At the r²SCAN level, fluorine at an interstitial site adjacent to a magnesium-for-gallium substitution in wurtzite gallium nitride (P6_3mc) (charge 0, atom: Mg with 1 F at 1.86 Å, 4 N at 1.98 to 2.38 Å and 2 Ga at 2.71 Å, part of the defect) shows a Mg Bader charge q (ground state) of 1.62 e.
According to r²SCAN, an excess Mg atom in non-crystalline Y2O3 (q = 0, average of the lowest-energy sites of the cells) (remark: a learned potential made the glass; charge or spin leaves the guest in some cells) has a Mg Bader charge of 1.73 e and a total spin moment of the cell of 0.0 μB.
According to r²SCAN, C on O's site next to Mg on Zr's site in monoclinic ZrO2 (P21/c) (charge -2, on the O site with 3 Zr at 2.05 to 2.16 Å, atom: Mg with 6 O at 2.03 to 2.32 Å, part of the defect) has a Mg Bader charge q (ground state) of 1.70 e.
According to r²SCAN, Mg on B's site next to interstitial H in BN (F-43m) (charge -2, atom: Mg with 1 H at 1.58 Å, 4 N at 1.81 to 1.85 Å and 1 B at 2.26 Å, part of the defect) has a Mg Bader charge q (ground state) of 1.54 e.
According to r²SCAN, B on Mg's site next to B on Mg's site in MgO (Fm-3m) (charge 0, atom: Mg with 6 O at 1.97 to 2.13 Å and 1 B at 2.48 Å, 2.5 Å from the defect) (remark: leaves out electrons in basins with no nucleus) has a Mg Bader charge q (ground state) of 1.66 e and a Δq_Bader(Mg) relative to the pristine bulk of -0.01 e.
At the r²SCAN level, Mg on Hf's site next to Sc on Hf's site in monoclinic HfO2 (P21/c) (charge -1, atom: Mg with 7 O at 2.03 to 2.30 Å, part of the defect) shows a Mg Bader charge q (ground state) of 1.71 e.